Computed values

Within r2SCAN+rVV10, the etch step (*Ge)(*GeH)2Ge• + FNO(g) → (*Ge)(*GeH)2GeF + NO(g) (the dangling bond taking F from FNO) on Ge(110) surface with each topmost Ge atom bonded to one H atom (1.36 nm² slab model) (remark: not checked against measurements) is found to have a relative energy of the separated products (separated reactants = 0) of -1.96 eV, an energy change on forming the adsorbed products from the separated reactants of -2.08 eV and a desorption energy E_des of the volatile product of 0.13 eV.
Within r2SCAN+rVV10//rev-vdW-DF2, Si3H8* dissociation to SiH3SiHSiH3* + H* on the (110) face of Si-terminated Mo3Si carrying 3.7 N(CH3)2 per nm² (lateral cell area: 1.35 nm²) (remark: not checked against measurements; the layer rearranges into a higher form than its reference, and a lower one may exist; an adsorbate has partly split; the search may have missed a lower arrangement of the layer) is found to have a ΔE_rxn (species adsorbed separately) of -0.57 eV.